Computed values

Calculations on a cubic CeO2(110)/tetragonal CuBSe2(101) junction with r2SCAN+rVV10 with HSE06 band edges yield a valence band offset ΔE_v (positive if lower in CuBSe2) of -2.46 eV and a conduction band offset ΔE_c (positive if lower in CuBSe2) of -1.33 eV.
Calculations on orthorhombic NbB(010) on top of tetragonal InGaAs2(100) [zincblende (110)], lattice match 2 with r2SCAN+rVV10 yield a shortest interfacial contact distance of 2.39 angstrom and an interfacial dipole energy of -0.874 eV.
Calculations on In0.3125Al0.5Ga0.1875P/In0.125Al0.1875Ga0.6875As (substrate: GaAs(001)) with HSE06 with spin–orbit coupling yield a conduction band offset ΔE_c (positive if lower in In0.3125Al0.5Ga0.1875P) of -0.0291 eV, a valence band offset ΔE_v (positive if lower in In0.125Al0.1875Ga0.6875As) of -0.656 eV, a calculated E_g(In0.3125Al0.5Ga0.1875P) of 2.07 eV and a calculated E_g(In0.125Al0.1875Ga0.6875As) of 1.38 eV.
With r2SCAN+rVV10, we obtain for face-centered cubic Al(100) on top of B1 MgO(100) a shortest interfacial contact distance of 1.85 angstrom and an interfacial dipole energy of 1.26 eV.
Calculations on Fm-3m LaSb(100) on Fm-3m CaF2(111) with r2SCAN+rVV10 (remark: this method failed a lab check: work of separation) yield a W_sep of 0.534 J m⁻².
Calculations on R-3m B6O(01-12) on P63mc ZnO(11-20) with r2SCAN+rVV10 yield a W_sep of 3.07 J m⁻², a shortest interfacial contact distance of 1.46 angstrom and an interfacial dipole energy of 1.17 eV.
With r2SCAN+rVV10 with HSE06 band edges, we obtain for a Mo0.75W0.25Te2/HfSe2 van der Waals heterostructure a conduction band offset ΔE_c (positive if lower in HfSe2) of 0.992 eV.
With r2SCAN+rVV10, we obtain for Fm-3m Al(110) on F-43m GaN(110) (remark: this method failed a lab check: work of separation) a W_sep of 2.18 J m⁻².
Calculations on a hexagonal CaIn2P2(0001)/rhombohedral UO2F2(0001) junction with r2SCAN+rVV10 with HSE06 band edges yield a valence band offset ΔE_v (positive if lower in UO2F2) of 2.30 eV and a conduction band offset ΔE_c (positive if lower in UO2F2) of -0.867 eV.
With HSE06 with spin–orbit coupling, we obtain for InAsP (P content 12.5%)/InAsP (P content 25%) (substrate: GaSb(001)) a conduction band offset ΔE_c (positive if lower in InAs0.875P0.125) of 0.0619 eV, a valence band offset ΔE_v (positive if lower in InAs0.75P0.25) of 0.0293 eV, a calculated E_g(InAs0.875P0.125) of 0.344 eV and a calculated E_g(InAs0.75P0.25) of 0.435 eV.
Calculations on Pnma Nb2C(100) on R-3c ScBO3(10-14) with r2SCAN+rVV10 with HSE06 band edges (remark: this method failed a lab check: a barrier's change between two metals on one substrate) yield a Schottky barrier to the conduction band of 1.40 eV and a Schottky barrier to the valence band of 4.92 eV.
Calculations on barium metaantimonate (P-31m) with r2SCAN yield a bulk modulus B of 96 GPa.
Calculations on monolayer MoS2 on Zr(10-10) with r2SCAN+rVV10 (remark: the sheet didn't stay whole) yield an unrelaxed work of adhesion of 3.23 J m⁻², a vertical distance between the monolayer and the surface of 1.92 angstrom, a contact work function of 3.96 eV and a change in vacuum level upon adsorption of the 2D material of 1.01 eV.
With r2SCAN+rVV10 with HSE06 band edges, we obtain for a BN/SnS2 van der Waals heterostructure (remark: this method failed a lab check: barrier for holes) a valence band offset ΔE_v (positive if lower in BN) of -0.672 eV.
Calculations on a Mo0.75W0.25Se2/ZrSSe van der Waals heterostructure with r2SCAN+rVV10 with HSE06 band edges (remark: this method failed a lab check: barrier for holes) yield a valence band offset ΔE_v (positive if lower in Mo0.75W0.25Se2) of -0.737 eV.
Calculations on zinc orthosilicate (I-42d) with an estimate of the branch point (r2SCAN) yield an E_BP − E_VBM of 3.37 eV.
With r2SCAN+rVV10 with HSE06 band edges, we obtain for Fd-3m MgSc2S4(110) on Pn-3m Cu2O(110) a valence band offset ΔE_v (positive if lower in Cu2O) of -1.11 eV and a conduction band offset ΔE_c (positive if lower in Cu2O) of -0.457 eV.
Calculations on a scheelite-type CaZnF4(001)/cubic SrN2O6(100) junction with r2SCAN+rVV10 with HSE06 band edges yield a valence band offset ΔE_v (positive if lower in SrN2O6) of -1.55 eV and a conduction band offset ΔE_c (positive if lower in SrN2O6) of 0.491 eV.
With r2SCAN+rVV10 with HSE06 band edges, we obtain for Ni(111) deposited on antifluorite-structured Li2O(110) a Schottky barrier to the conduction band of 3.61 eV.
With r2SCAN+rVV10 with HSE06 band edges, we obtain for a rhombohedral NaHF2(01-12)/monoclinic BiVO4(010) junction a valence band offset ΔE_v (positive if lower in BiVO4) of -3.06 eV and a conduction band offset ΔE_c (positive if lower in BiVO4) of 3.21 eV.
With r2SCAN+rVV10, we obtain for rhombohedral Ni3S2(21-31) on top of Mn5Si3-type Ti5Si3(10-10) a W_sep of 3.42 J m⁻², a shortest interfacial contact distance of 2.23 angstrom and a contact potential difference V_CPD of 1.68 eV.
Calculations on a WS2/CdPSe3 van der Waals heterostructure with r2SCAN+rVV10 with HSE06 band edges (remark: this method failed a lab check: barrier for holes) yield a valence band offset ΔE_v (positive if lower in WS2) of -0.384 eV.
Calculations on tetragonal Fe2B(211) on top of cubic AlP(110) with r2SCAN+rVV10 yield a shortest interfacial contact distance of 2.00 angstrom and an interfacial dipole energy of 0.218 eV.
With r2SCAN+rVV10 with HSE06 band edges, we obtain for the cubic HfC(100)/rhombohedral BaSnF6(10-10) interface (remark: this method failed a lab check: a barrier's change between two metals on one substrate) a Schottky barrier to the conduction band of 0.668 eV and a Schottky barrier to the valence band of 7.08 eV.